Computed values

formula, symmetry, system, theory, remark, result
h-BN, "P6_3/mmc, no. 194", "V(B)–V(N), at the measured lattice, charge -1, spin 1/2, about C2v symmetry, nucleus: N with 3 B at 1.43 to 1.47 Å, 2.49 Å from the atom with the most spin, mean of 2 alike", r2SCAN on HSE06 geometries, in a test radical the isotropic part was over 25% off the all-electron value, isotropic ¹⁴N hfcc 7.81 MHz; dipolar hyperfine coupling T of ¹⁴N (A∥ = A_iso + 2T) 1.24 MHz
Sc1 Si1, "Cmcm, no. 63", "(110) slab, outer planes as cut: Si/Sc/Sc/Si at depths of 0.0/1.0/2.1/3.1 Å, axes: 4.0 × 9.9 × 3.7 Å", rev-vdW-DF2, not checked against measurements, surface energy per unit area 2.36 J m⁻²
La substituting for Hf paired with an O vacancy at the 180° domain wall on (010) in polar orthorhombic (Pca2₁) Hf0.5Zr0.5O2, -, "opposite sign of tetragonal distortion in the two domains, no polar-layer offset, local Pbca structure, cations layered along [001], defect of charge +1 at fractional coordinates (0, 0, 0) and (-0.25, -0.25, -0.25) of the paraelectric parent, 3-coordinated oxygen site, wall area 53 Å² per defect, oxygen crosses the cation plane as the wall moves", PBEsol on r2SCAN+rVV10 geometries, not checked against measurements, intrinsic domain-wall motion barrier (no defect) for the same wall area 0.729 eV
α-cristobalite SiO2(101) with 4.9 single silanols per nm², -, "reaction O-H* + O-BCl2* → (O)2BCl* + HCl (later ligand exchange; following O-H* + BCl3 → O-BCl2* + HCl; the grafted B is bonded to one O of the surface), 1.63 nm² cell", transition-state theory on ωB97M-V//r2SCAN+rVV10, r2SCAN+rVV10 missed its lab check on barriers, "log k (base 10, s⁻¹), 100 °C -0.2; log k (base 10, s⁻¹), 200 °C 2.0; log k (base 10, s⁻¹), 300 °C 3.5; log k (base 10, s⁻¹), 400 °C 4.5"
Pca2_1 ZrO2 (010) slab in vacuum (4 cation layers), -, "polar c axis, coverage of 2 H2O per 27 Å² on each face", one-shot HSE06 on r2SCAN+rVV10 orbitals and geometries, not checked against measurements; it may have no barrier to the lower form; sensitive to the arrangement of H; only metastable, IP − IP_bare (each from the bulk valence band edge and averaged over both faces) -0.43 eV
polar orthorhombic (Pca21) ZrO2 with Sn on 3.12% of the cation sites, -, "zero stress, single Zr31SnO64 SQS, homogeneous polarization switching via the tetragonal phase", r²SCAN, the same calculation in r2SCAN+rVV10 missed its lab check; real films switch at far lower fields, "theoretical intrinsic coercivity from the steepest slope of the polarization-reversal path, forward 10.8 MV/cm; intrinsic coercive field for backward switching, from the steepest slope of the energy path 9.7 MV/cm"
Zr5Te4, I4/m, r2SCAN structure, HSE06 + Boltzmann transport with a constant mean free path, the same calculation in r2SCAN missed its lab check; a component's sign depends on the scattering that is assumed, "normal Hall coefficient at 295 K (low field along a, negative for n-type conduction) -0.659 ×10⁻¹⁰ m³/C; ordinary Hall resistivity per unit field ρH/B at 295 K for weak B along c (negative for electron-like conduction) 5.26 ×10⁻¹⁰ m³/C; orientation-averaged normal Hall coefficient at 295 K (low field, negative for n-type conduction) 1.31 ×10⁻¹⁰ m³/C"
"Si(100)-2×1:H, with a single H on every dimer atom", -, "reaction [C4H9O3P]H* + Ru(EtCp)2 → [C4H9O3P]Ru(EtCp)* + EtCpH (Ru(EtCp)2 = bis(ethylcyclopentadienyl)ruthenium) at a full inhibitor layer of butylphosphonic acid (bound by BuPO3H2 + H* → PC4H10O3* + H2; 5.1 per nm²), 10 Pa gas pressure, 1.18 nm² cell", transition-state theory on r2SCAN+rVV10, "not checked against measurements; from a constrained structure, not a true saddle; the final products' energy is unknown; with estimated vibrations", "lg(r_net / s⁻¹) per site, competing pathways excluded, T = 150 °C -76.3; lg(r_net / s⁻¹) per site, competing pathways excluded, T = 250 °C -62.4; lg(r_net / s⁻¹) per site, competing pathways excluded, T = 350 °C -52.9"
Al2 La1 Zn2, "I4/mmm, no. 139", relaxed using the r2SCAN functional, LAK + Boltzmann transport with a constant mean free path, not checked against measurements, "transverse orbital magnetoresistance Δρ/ρ at Bλ = 100 T nm (averaged over three axes) 1.5 %; transverse orbital magnetoresistance Δρ/ρ at Bλ = 1000 T nm (averaged over three axes) 41 %; longitudinal Lorentz-force magnetoresistance Δρ/ρ0 (three-axis mean, B × mean free path = 100 T nm) 0.98 %; longitudinal Lorentz-force magnetoresistance Δρ/ρ0 (three-axis mean, B × mean free path = 1000 T nm) 26 %"
Ga1 In1 O4 Zn1, "P2/m, no. 10", "Al(Zn)–N(O), ordered cation arrangement, most stable geometry at each charge q", HSE06, the supercell may bias an open shell's anisotropy; its two charges lie on unlike sites or axes; not checked against measurements, "thermodynamic transition level ε(+1/0) relative to the valence band maximum at a hydrostatic volumetric strain of -1.5% 1.316 eV; thermodynamic transition level ε(+1/0) relative to the valence band maximum at a hydrostatic volumetric strain of +1.5% 1.442 eV; thermodynamic transition level ε(+1/0) relative to the valence band maximum under -2% biaxial strain in the (001) plane 1.488 eV; thermodynamic transition level ε(+1/0) relative to the valence band maximum under +2% biaxial strain in the (001) plane 1.322 eV; thermodynamic transition level ε(+1/0) relative to the valence band maximum, uniaxial stress along [100] giving -1% strain 1.383 eV; thermodynamic transition level ε(+1/0) relative to the valence band maximum, uniaxial stress along [100] giving +1% strain 1.372 eV"
superlattice of alternating rutile TiO2 and HfO2 layers in the (001) orientation, -, "alternating 3 and 3 cation planes, zero stress, space group Amm2, ideal rutile axes with a ≤ b", LDA, the same calculation in PBEsol on the r2SCAN+rVV10 structure missed its lab check; functionals give different space groups, electronic contribution to the permittivity along a 5.82; high-frequency relative permittivity ε∞ in the b direction 5.82; high-frequency dielectric constant along c 6.59
In-Zn-O in the amorphous phase (In:Zn at. ratio 2:1), -, "H atom (neighbours Zn at 1.80 Å (which has 4 O), In at 2.29 Å (5 O), In at 2.41 Å (4 O); nearest O at 2.33 and 2.47 Å) with the most spin in its sphere at an O vacancy holding two H (charge +1; as two H on metals; the missing O was bonded to 3 In and 1 Zn; nearest metals In at 2.2 Å, In at 2.2 Å, In at 2.5 Å, Zn at 2.6 Å and In at 3.3 Å)", HSE06 on r2SCAN geometries, a learned potential made the glass; the structure isn't a minimum in HSE06; this form is never the stable one in HSE06, ¹H Fermi contact hyperfine coupling 904 MHz; smallest-magnitude eigenvalue of the ¹H hyperfine matrix 902 MHz; intermediate-magnitude principal value of the ¹H hyperfine tensor 905 MHz; ¹H hyperfine interaction along the principal axis of strongest coupling 906 MHz
InAs, F-43m, "Lomer edge dislocation, Burgers vector 1/2⟨110⟩, line along ⟨110⟩, glide plane (001), core structure: 5/7 ring, dipole array with cores 21 Å apart", HSE06 on r2SCAN geometries, "this method missed its lab check; the cell has little or no gap, so it may not be converged; an electronic state is unsure; the crystal between the cell's cores is strongly sheared", "highest occupied level relative to the bulk VBM, over both cores (bulk band gap 0.36 eV) 0.23 eV; LUMO energy above the bulk valence-band edge, both cores considered, with a bulk bandgap of 0.36 eV 0.31 eV"
gas-phase reaction NiCl2(OH2) → NiCl2 + H2O, -, -, a collision-limit estimate on PBE0-D3(BJ), not checked against measurements, upper bound on log10(k∞/s⁻¹) at 200 °C 7.6; upper bound on log10(k∞/s⁻¹) at 300 °C 9.0; upper bound on log10(k∞/s⁻¹) at 400 °C 10.0
C1 Si1, "F-43m, no. 216", "Hf substituting for Si at an extrinsic stacking fault (ESF) on (111), defect charge of 0", HSE06 on r2SCAN geometries, not checked against measurements, "E_seg at the site nearest the fault plane, negative for binding -0.207 eV"
amorphous In-Ga-Zn oxide (In:Ga:Zn = 3:1:1), -, "98 O atoms, defect-free, quenched sample 1", r²SCAN, such values missed their lab check; a learned potential made the glass, ¹⁷O C_Q magnitude averaged over all sites 3.20 MHz; mean oxygen-17 quadrupolar coupling magnitude C_Q for the 37 atoms with 3 metal nearest neighbours 4.45 MHz; mean oxygen-17 quadrupolar coupling magnitude C_Q for the 61 atoms with 4 metal nearest neighbours 2.45 MHz
Mo(110) + 1.2 F/nm² (adsorbed on the bare surface), -, "reaction 1/2 F2(g) → F(surface), 0.84 nm² supercell", r2SCAN+rVV10, this method missed its lab check, mean ΔE_rxn from zero up to this coverage -4.30 eV
NH3 adsorbate on Rh(111) precovered with acetylacetonate (acac) at an areal density of 1.9 nm⁻², -, "1.57 nm² cell, acac: acetylacetonate", optB88-vdW//rev-vdW-DF2, the same calculation in rev-vdW-DF2 missed its lab check on clean surfaces, adsorption energy ΔE_ads (exothermic negative) -1.29 eV
alpha-Ge, -, "B(Ge)–V(Ge), at the measured lattice, charge 0, spin 1/2, about Cs symmetry, nucleus: Ge with 3 Ge at 2.45 to 2.47 Å, with the most spin", DD-PBE0 on HSE06 geometries, "sensitive to the k-mesh; rough, as it's sensitive to the k-mesh; the isotropic part lacks core polarization", isotropic component of the germanium-73 hyperfine tensor -154 MHz; uniaxial part (A∥ − A_iso)/2 of the Ge-73 hyperfine tensor -16.4 MHz
As1 Ge1 Se1, "Pnna, no. 52", Al(i), DD-RSH-CAM, this charge state isn't settled, minimum Al–Se interatomic distance in charge state +3 2.42 Å; minimum Al–Se interatomic distance in charge state +1 2.48 Å; minimum Al–Se interatomic distance in charge state -1 2.42 Å; minimum Al–Se interatomic distance in charge state -3 2.42 Å
anatase TiO2 with 2 Sc for Ti and 2 F for O in 8 formula units, -, "lowest arrangement found, stress-free, space group C2/m, the ideal anatase cell's axes a ≤ b", LDA, the same calculation in r2SCAN+rVV10 missed its lab check, "ω_soft (E ∥ a) 75 cm^-1; soft-mode frequency along the b axis 160 cm^-1; soft-mode wavenumber along c 156 cm^-1; relative contribution of the soft mode to the lattice dielectric constant along a 0.10; soft-mode fraction of the ionic dielectric tensor component ε_ion,bb 0.23; proportion of the ionic dielectric response along c arising from the soft phonon 0.12"
a-Al2O3 (7.2 F/nm²), -, "O atom (bonded to 2 H, and to Al of the surface; donating an H bond to F) of intact adsorbed H2O, adsorbed at an areal density of 0.90/nm²", r2SCAN ΔSCF on r2SCAN+rVV10 geometries, "not checked against measurements; one small patch, and a learned potential made the glass; the surface is metastable, as it has a lower form; a bond of the surface opens", "O 1s binding energy shift relative to O bonded to 2 H in gas-phase H2O 1.82 eV; O 1s BE shift, initial-state part (reference: O bonded to 2 H in gas-phase H2O) 3.21 eV; final-state contribution to the O 1s core-level shift relative to O bonded to 2 H in gas-phase H2O -1.39 eV"
bare ruthenium (0001) substrate, -, "band of the in-plane vibration of H bonded to three Ru (the lower in wavenumber of 2 such; one mode per cell) at the reacting site after the step H2O → OH* + H* (H2O dissociates at a bond to H), 1.0 nm² surface cell", rev-vdW-DF2, not checked against measurements; the product may have lower forms, "integrated IR absorption intensity per cell, polarised along the surface normal 0.0 km/mol"
reaction Ni(CH2CHCH2)2* + H* → Ni(CH2CHCH2)* + CH3CHCH2* on Ni-terminated δ-Ni2Si(100) (axes b < a < c), -, -, harmonic transition-state theory on RPBE//rev-vdW-DF2, "the barrier may be far too high, as the path may not begin at the reactant's lowest pose", "log10(kf/s⁻¹) at 200 °C, per site at unit coverages 5.8; log10(kf/s⁻¹) at 300 °C, per site at unit coverages 7.1; log10(kf/s⁻¹) at 400 °C, per site at unit coverages 8.0; log10 of the reverse reaction rate per site in s⁻¹ at unit coverages and 300 °C -1.4"
the gas-phase dissociative ionization e⁻ + TaCl4(dmae) → TaCl4⁺ + dmae + 2 e⁻, -, dmae: 2-dimethylaminoethoxo, B2GP-PLYP-D3(BJ)//ωB97X-D3(BJ), not checked against measurements, thermochemical threshold Eth(0 K) 12.34 eV
amorphous phase of La2Si2O7, -, "reaction La-O + H2O → La-OH + H-O of one molecule with one La-O bond, attack at the La of one LaO7 unit, on a typical 2.51 Å bond whose leaving O is linked to 1 Si and 2 La at 97° and 136° to it", rev-vdW-DF2 on r2SCAN+rVV10 geometries, the same calculation in r2SCAN+rVV10 missed its lab check on reaction energies; a learned potential made the glass; other bonds change too; the search is unsure in glasses with a metal, "energy change on reaction, starting from the free gas and the gas-free glass (negative when favoured) 0.30 eV"
dissociation step *COOH → *CO + *OH on the (211) facet of Ir, -, -, r2SCAN+rVV10//rev-vdW-DF2, not checked against measurements, ΔrE for separately adsorbed species -1.12 eV
La/Ga co-doped CaTiO3 perovskite (1 La replacing Ca and 1 Ga replacing Ti per 8 f.u.), -, "single SQS, relaxed to zero stress", PBEsol, not checked against measurements, relative energy ΔE referenced to 0.875 perovskite CaTiO3 and 0.125 perovskite LaGaO3 8.0 meV per formula unit
the intermediate in the aqueous cleavage of the Si-C bond of Si(OH)3-CH2SiH3 (a cluster model of SiC or SiCO) by water (helped by ethylenediamine), -, "3 further explicit waters, etchant at 1 mol/L, associative path; at this point: adduct", ωB97M-V/SMD//B3LYP-D4, -, Si-C Wiberg bond order (bond to the leaving group) 0.71; intrinsic atomic orbital (IAO) charge on the Si center 1.76 e; IAO charge q(C) of the leaving atom -1.11 e
intermediate in the insertion reaction TiBr4 + SiH2 → Ti(SiH2Br)Br3 in the gas phase, -, "on the singlet surface but off the reaction path, with the old bonds as well as the new", PW6B95-D3(BJ)//ωB97X-D3(BJ), not checked against measurements, relative enthalpy ΔH at 298 K (isolated reactants taken as zero) -133.9 kJ/mol
gas-phase dissociative ionization e⁻ + benzotriazole → C6H4N3 (SMILES c1ccc2c(c1)[N]N=N2) + H⁺ + 2 e⁻, -, -, PBE0-D3(BJ)//ωB97X-D3(BJ), -, thermochemical threshold Eth(0 K) 18.05 eV
"bare cubic TaN(100), distorted", -, "reaction H2 → H* + H* (on the surface's metal atoms), 1.54 nm² cell, gas at 10 Pa", transition-state theory on rev-vdW-DF2//r2SCAN+rVV10, r2SCAN+rVV10 missed its lab check on barriers; a structure isn't fully relaxed; its electronic state is in doubt; the ideal slab's distortion is peculiar to this cell, "Arrhenius activation energy of the surface reaction starting from the adsorbed state at 250 °C 0.29 eV; log10 k_fwd (k_fwd in s⁻¹, adsorbed reactant) at 250 °C 9.5; log10 of the reverse rate constant in s⁻¹ at 250 °C 2.8; log10 of the reactive sticking coefficient at 250 °C -5.2"